DFT results

Within r2SCAN on HSE06 geometries, a pair made of substitutional Na on the Mg site and substitutional Ti on the Mg site in magnesia (No. 225) (charge 0, spin 1/2, about Cs symmetry, nucleus: Ti with 6 O at 1.98 to 2.12 Å, part of the defect and with the most spin) (remark: transition-metal guests' couplings missed their lab check; much of the isotropic part may be the PAW potential's error; the orbital term is left out, and may be large; in a test radical the isotropic part was over 25% off the all-electron value) is found to have an isotropic HFCC of titanium-47 of 26.7 MHz.

A pair made of substitutional Ti on the Si site and an interstitial F atom in 4H-carborundum (4H polytype, charge 0, spin 1/2, on the quasi-cubic site of Si, about Cs symmetry, nucleus: Ti with 1 F at 1.87 Å, 4 C at 1.99 to 2.20 Å and 3 Si at 2.53 to 2.58 Å, part of the defect and with the most spin) was studied in DD-PBE0 on HSE06 geometries (remark: transition-metal guests' couplings missed their lab check; this charge is never the stable one; much of the isotropic part may be the PAW potential's error; the orbital term is left out, and may be large), where its isotropic HFCC of titanium-47 equals 24.8 MHz.

Within hybrid DFT (HSE06), F on O's site next to N on O's site in anatase TiO2 (I41/amd) (charge +1, spin 1/2, about Cs symmetry, nucleus: Ti with 4 O at 1.81 to 1.98 Å, 1 N at 2.05 Å and 1 F at 2.12 Å, 2.05 Å from the atom with the most spin) (remark: this charge is never the stable one) is found to have an isotropic HFCC of titanium-47 of 4.99 MHz, an A_dip(⁴⁷Ti) (A∥ = A_iso + 2A_dip) of 0.46 MHz, a CQ(⁴⁷Ti) of 30.4 MHz, an EFG asymmetry parameter η of 0.04, a spin density integrated over the atom's Voronoi cell of 0.007 electrons and a Ns↑ − Ns↓ in the atom's PAW sphere of -0.001 electrons.

Substitutional Au on the Ti site in tetragonal strontium titanium oxide (No. 140) (charge 0, spin 1/2, about C1 symmetry, nucleus: Ti with 6 O at 1.83 to 2.02 Å, 3.95 Å from the atom with the most spin) was studied in PBEsol on HSE06 geometries (remark: hardly checked against measurements for such a metal; this charge is never the stable one; some of the distortion may be the host's own), where its isotropic HFCC of titanium-47 equals -11.5 MHz and its A_dip(⁴⁷Ti) (A∥ = A_iso + 2A_dip) equals -2.52 MHz.

A pair made of substitutional Lu on the Hf site and substitutional Ti on the Hf site in monoclinic hafnium dioxide (No. 14) (charge +2, spin 3/2, about C1 symmetry, nucleus: Ti with 7 O at 1.83 to 2.21 Å, part of the defect, 2.12 Å from the atom with the most spin) was studied in r2SCAN on HSE06 geometries (remark: transition-metal guests' couplings missed their lab check; much of the isotropic part may be the PAW potential's error; the orbital term is left out, and may be large; in a test radical the isotropic part was over 25% off the all-electron value), where its isotropic HFCC of titanium-47 equals 3.03 MHz.

A pair made of substitutional Ti on the Ga site and substitutional Zn on the Ga site in monoclinic gallia (charge +1, spin 1/2, on the Ga site with 4 O at a mean 1.84 Å and the Ga site with 6 O at a mean 2.00 Å, about C1 symmetry, nucleus: Ti with 6 O at 1.81 to 2.14 Å, part of the defect, 4.65 Å from the atom with the most spin) was studied in DD-PBE0 on HSE06 geometries (remark: transition-metal guests' couplings missed their lab check), where its isotropic HFCC of titanium-47 equals -0.05 MHz and its A_dip(⁴⁷Ti) (A∥ = A_iso + 2A_dip) equals -0.04 MHz.